Simulation summary

wurtzite GaN, oxygen on the nitrogen site (ON), q = +1, defect density 1×10²⁰ cm⁻³, without phonon-carrier scattering, orientational average / PBEsol (partly with r2SCAN force constants) + T-matrix and Boltzmann transport (remark: the same calculation in r2SCAN missed its lab check on dopants that give free carriers; the defect's scattering is probably a little low) / lattice thermal conductivity at 200 K 301 W/(m K) / lattice thermal conductivity at 400 K 134 W/(m K) / lattice thermal conductivity at 600 K 86.6 W/(m K)